First-principles data

Cd5SSe3Te (space group R3m) by Stillinger-Weber (force field) -> lowest optical phonon at the zone centre (negative if imaginary) 38.25 cm⁻¹
Ca$_{6}$NiAs$_{2}$ (space group P-62m), neutral calcium vacancy (11-fold site), relative to the pure elements, supercell of 27 atoms by DFT (r2SCAN) -> defect formation energy 0.82 eV
Ca$_{2}$Ru$_{2}$BC (space group P4mm) by DFT (r2SCAN) -> density 4.255 g/cm³, mean distance to the nearest neighbour 2.398 Å, mean distance from B to its 4 nearest neighbours 2.109 Å, mean distance from C to its 4 nearest neighbours 2.047 Å
SnGe$_{11}$ (space group P31m), neutral tin on the germanium site (site 1 of 5), periodic cell with 36 atoms by DFT-PBEsol -> calculated gap between filled and empty levels 0.000 eV
Ag$_{2}$HfCl$_{6}$ (space group P-31m), 2D slab, 4-layer by DFT (LDA) (remark: doubtful: the cell may not be fully relaxed) -> electron affinity 4.80 eV
Ti$_{2}$Pt$_{3}$Cu$_{3}$(10-10) surface (space group R32), 4.0 Å thick film by hybrid DFT (HSE06) (remark: doubtful: it includes the strain energy of another functional's geometry) -> surface energy 1.75 J/m2
Pt$_{7}$Cu (space group Fm-3m), scandium-for-platinum substitution (next to 12 Pt), 1-in-28 replacement by r2SCAN+rVV10 -> density of states within about 0.4 eV of the Fermi level 1.001 states/eV per atom
Sc$_{5}$TiAs$_{6}$ (space group C2/m), neutral arsenic vacancy (site 1 of 2), periodic cell with 36 atoms by DFT (r2SCAN) -> density of states within about 0.4 eV of the Fermi level 0.365 states/eV per atom
double perovskite NaBa$_{2}$O$_{6}$I(110) surface, 11.7 Å thick film by hybrid DFT (HSE06) -> ionization energy 6.68 eV
CdAt$_{2}$ (space group Fdd2) by DFT-PBEsol -> volume 43.0 Å³/atom
RuRh2 (space group I4/mmm), (001) surface, 22.7 Å film by DFT (r2SCAN) -> density of states within about 0.2 eV of the Fermi level 1.021 states/eV per atom
tetragonal scheelite bismuth vanadium tetraoxide (space group I4$_{1}$/a), cobalt-for-bismuth substitution, 1-in-4 replacement by DFT (r2SCAN) -> net spin moment of the cell 4 μB, largest spin moment on one atom 2.906 μB
FePt2Ni (space group I-4m2) by PBEsol+DMFT -> largest lasting moment of a d shell in the paramagnet 2.687 μB, largest instantaneous moment of a d shell 2.886 μB
Ta$_{11}$W (space group Cmmm) by PET-OMat-S (machine-learned potential) -> volume 18.1 Å³/atom
La5P4S (space group C2/m), B substituting for P (site 1 of 2), 1 in 12 by DFT (LDA) -> density of states within about 0.4 eV of the Fermi level 0.305 states/eV per atom
ScCuSSe (space group C2/m) by PET-OMat-S (machine-learned potential) -> volume 19.8 Å³/atom